KScGeTe₃ (P2₁/m) | r2SCAN+rVV10 | average Bader volume of K 22.2 Å^3 | average Bader volume of Sc 11.8 Å^3 | average Bader volume of Ge 21.2 Å^3 | average Bader volume of Te 45.0 Å^3
YMn₂S₄ (P1̄) | r2SCAN shifted to the HSE06 gap | 589 nm refractive index along an indicatrix axis inclined at 37° to b 2.59 | n (λ = 589 nm, E at 34° to a) 2.84 | refractive index at 589 nm at 52° to the c axis 3.01
SrPb2S3 (Immm) | r2SCAN+rVV10 | ΔE_hull 9 meV/atom | energy of cohesion 4.17 eV atom⁻¹ | crystallographic density D_x 6.22 g/cm3 | energy of formation including the spin-orbit interaction -1.192 eV atom⁻¹
Cu6TaNbSe8 (F-43m) | r2SCAN shifted to the HSE06 gap | coefficient of direct absorption for 589 nm light 0.00 per μm | η_max of an ideal 0.5 μm thick solar cell (direct transitions only) 6.7 %